[r2SCAN meta-GGA] dangling bond on an N atom bonded to two Al and one Ga, near Si3N4/polar-Al0.25Ga0.75N interfaces, 0.8 Å into the Al0.25Ga0.75N from interface 2, the N face, (000-1), of Al0.25Ga0.75N against Si3N4, total charge 0, reaction: N• + H2 → N-H + H (remark: one path at one site in one model; the released atom ends up bonded, not free; the start is hardly a minimum; the H2 is bound to the site; not checked against measurements): ΔE_IS vs. DB⁰ + H2(g) = 0.35 eV